Computed values

crystal; symmetry; theory; ε_inf specified in the AMSET settings
ordered RbTe0.5S0.5; Pnma, no. 62; perturbation theory (r2SCAN); 4.2